DFT results

Compound  Space group  System  Functional  Result  lab value
rhombohedral Al₄CoPtRh₂  R3̄m  biaxial ε∥ = -1%, (0001) plane  DFT (PBEsol)  a 4.147 Å; cell parameter along the c axis 20.70 Å; density ρ 9.170 g/cc; mean nearest-neighbor separation 2.511 Å; distance from aluminum to the closest atom in its first coordination shell 2.486 Å; longest Al–neighbour distance in the first coordination sphere 3.075 Å  -
A15 iron  Pm3̄n  -  DFT (r2SCAN)  a 4.578 Å; density ρ 7.733 g/cc; mean nearest-neighbor separation 2.356 Å  Fe (Im-3m): density 7.86 g/cm³ (pure)